Q: What does DFT (PBEsol) give for the Mg-Ir-Ga compound Mg2Ir2Ga3 [C2/m] (-1.2% biaxial strain in the (001) plane)?
A: The atomic volume is 16.5 Å3/atom.